Crystal & Symmetry & Theory & Volume [Å³/atom] \\
\hline
MoIr₅Al₄ & P4/mmm, #123 & r2SCAN & 14 \\